With transition-state theory on optB88-vdW//r²SCAN+rVV10 (no better than guessing on published processes), we obtain for the initial uptake of HfI4 after the inhibitor (dimethylamino)trimethylsilane (100 Pa; a layer with a one-molecule gap in each cell wherever it stays) on bare copper(111) versus amorphous SiO2, OH coverage 4.1 nm⁻² (precursor supplied at 10 Pa) (remark: r2SCAN+rVV10 missed its lab check on sticking probabilities; first steps on ideal surfaces, not a film's selectivity; one patch of a glass that a learned potential made; the reference surface relaxed to a lower form; the slab has a lower form; this approach missed its lab check on selectivity; uptake on Cu(111) may be too high; uptake on SiO2 may be too high) a decadic logarithm of the uptake rate ratio r(Cu(111))/r(SiO2) at 150 °C of 2.3 and a decadic logarithm of the uptake rate ratio r(Cu(111))/r(SiO2) at 250 °C of 2.8.